formula & system & functional & remark & result \\
\hline
β-Si3N4(0001) with 6.0 OH and 6.0 NH per nm², carrying the product of O-H* + MoF6 → O-MoF5* + HF & reaction MoF5* + H2 → MoHF4* + HF, 1.50 nm² cell, gas at 10 Pa & transition-state theory on optB88-vdW//r²SCAN+rVV10 & not checked against measurements; the slab has a lower form & kB T² d ln k/dT for the reaction from the adsorbed state at 250 °C 1.49 eV; log10 of the rate constant from the adsorbed state in s⁻¹ at 250 °C -4.5; log10(k_−1/s⁻¹) for the reverse step at 250 °C 7.1; EA (Arrhenius) for volatile product desorption at 250 °C 0.57 eV; log10(k_des/s⁻¹) of the gaseous product at 250 °C 10.5; lg of the reactive collision probability at the surface at 250 °C -17.3 \\
bare Ru(0001) & reaction HfCpCl3 → C5H4Cl3Hf* + H* (by C-H scission; HfCpCl3 = trichloro(cyclopentadienyl)hafnium), 1.01 nm² cell, gas at 10 Pa & transition-state theory on rev-vdW-DF2//r²SCAN+rVV10 & this method missed its lab check on sticking probabilities; the adsorbed molecule has a nearly broken bond & kB T² d ln k/dT for the reaction from the adsorbed state at 250 °C 0.99 eV; log10 of the rate constant from the adsorbed state in s⁻¹ at 250 °C 3.5 \\